Simulation summary

At the DFT-r2SCAN level, La6CuIn2 (P-62m) shows a g(EF) of 0.91 per eV per atom.
At the DFT-r2SCAN level, HfMn3P2 (C2/m) shows a g(EF) of 0.43 per eV per atom.
According to DFT-r2SCAN, Sc3Zn8 (Immm) has a g(EF) of 0.48 per eV per atom.
According to DFT-r2SCAN, Ca2Pt3GaGe4 (P-4m2) has a g(EF) of 0.39 per eV per atom.
At the DFT-r2SCAN level, Pt5Ge (C2/m) shows a g(EF) of 0.67 per eV per atom.
According to DFT-r2SCAN, ScRhCu4 (F-43m) has a g(EF) of 0.61 per eV per atom.
At the DFT-r2SCAN level, TiNi15Zn4 (P4/mmm) shows a g(EF) of 0.61 per eV per atom.
At the DFT-r2SCAN level, Mn9Fe4Ga11 (Cmmm) shows a g(EF) of 0.53 per eV per atom.
According to r2SCAN+U, CaNi2O(PO4)2 (Pnma) has a g(EF) of 0.12 per eV per atom.
According to DFT-r2SCAN, Ti3Rh2Pd2 (C2/m) has a g(EF) of 0.79 per eV per atom.
At the DFT-r2SCAN level, PdSe (R3m) shows a g(EF) of 0.43 per eV per atom.
According to DFT-r2SCAN, Sr3Au2In4 (C2/m) has a g(EF) of 0.46 per eV per atom.
At the DFT-r2SCAN level, Ba5Pt2Zn5 (C2/m) shows a g(EF) of 0.67 per eV per atom.
At the DFT-r2SCAN level, ZrTi5Sn3 (P6_3/mcm) shows a g(EF) of 0.099 per eV per atom.
At the DFT-r2SCAN level, Nb5Mo5Si6 (Cm) shows a g(EF) of 0.57 per eV per atom.
According to DFT-r2SCAN, YPd2Ga2 (I4/mmm) has a g(EF) of 0.66 per eV per atom.
According to DFT-r2SCAN, Pt4AlSi3 (Pm) has a g(EF) of 0.20 per eV per atom.
According to DFT-r2SCAN, Zr2PdPtGa2 (P-6m2) has a g(EF) of 0.38 per eV per atom.
At the DFT-r2SCAN level, La2NiIr (Amm2) shows a g(EF) of 0.59 per eV per atom.
According to DFT-r2SCAN, Y2MnGa8 (P4/mmm) has a g(EF) of 0.32 per eV per atom.
According to DFT-r2SCAN, MgIn4Sn5 (P4/mmm) has a g(EF) of 0.48 per eV per atom.
At the DFT-r2SCAN level, Sr3PtGa2 (Pnma) shows a g(EF) of 0.79 per eV per atom.
According to DFT-r2SCAN, CaAgAl3 (Cmcm) has a g(EF) of 0.33 per eV per atom.
According to r2SCAN+rVV10, Y5GaBi2 (Pnma) has a g(EF) of 0.43 per eV per atom.